First-principles data

cobalt metaborate (space group P1, triclinic); r2SCAN+U; bulk modulus B_0: 179 GPa